Formula  System  Theory  Result
clean α-Al2O3(0001)  C atom (bonded to H, N and C; one of 2 alike) of intact adsorbed pyridine, surface coverage 0.73 nm⁻²  r2SCAN+rVV10  C–H bond length 1.09 Å; C–N bond length 1.34 Å; length of the C–C bond 1.38 Å; vertical position with respect to the top non-H surface atom prior to adsorption 2.8 Å
gaseous bis(ethylcyclopentadienyl)ruthenium (Ru(EtCp)2)  C atom (bonded to 3 H and C; one of 2 alike), molecule in isolation  r2SCAN+rVV10  C–H bond length 1.09 Å; length of the C–C bond 1.52 Å